Computed values

Calculations on Co7PtPd6 (P4/mmm) with MS2 yield a near-Fermi-level density of states (DOS, window half-width ≈ 0.4 eV) of 0.676 states/eV per atom, a spin polarisation in the vicinity of the Fermi level of -51.99 % and a largest atomic spin magnetic moment of 2.061 Bohr magnetons.
With WC, we obtain for La₃TiAl₂O₉ (Cmmm) a near-Fermi-level density of states (DOS, window half-width ≈ 0.4 eV) of 0.257 states/eV per atom, a spin polarisation in the vicinity of the Fermi level of 36.14 % and a largest atomic spin magnetic moment of 0.590 Bohr magnetons.
Calculations on ZrTi₇N₈ (C2/m) (+1% biaxial strain in the (001) plane) with AM05 yield a near-Fermi-level density of states (DOS, window half-width ≈ 0.4 eV) of 0.403 states/eV per atom.
With r2SCAN, we obtain for Nb₃AlC₂ (P6₃/mmc) (-1% biaxial strain in the (0001) plane) a near-Fermi-level density of states (DOS, window half-width ≈ 0.4 eV) of 0.238 states/eV per atom, an E(ε) − E(0) of 3.471 meV/atom and an average in-plane normal stress (+ tensile, − compressive) of -4.210 GPa.
With PBEsol, we obtain for MoZr₂TiSi₈ (Amm2) (+2.4% shear strain between [100] and [001]) a near-Fermi-level density of states (DOS, window half-width ≈ 0.4 eV) of 0.452 states/eV per atom, an E(ε) − E(0) of 2.744 meV/atom and a shear stress of 2.449 GPa.
With PBEsol, we obtain for Mg₂Ni (P6₂22) (at 20 GPa) a near-Fermi-level density of states (DOS, window half-width ≈ 0.4 eV) of 0.424 states/eV per atom.
With PBE, we obtain for Ag₆AsPO₈ (P23) (at 4 GPa) (remark: doubtful) a near-Fermi-level density of states (DOS, window half-width ≈ 0.4 eV) of 0.075 states/eV per atom.
With PBEsol, we obtain for MoWCo4 (P-6m2) (remark: doubtful: the average over energy may be far from the value at the Fermi level itself, and can even change the other way) a near-Fermi-level density of states (DOS, window half-width ≈ 0.4 eV) of 1.486 states/eV per atom.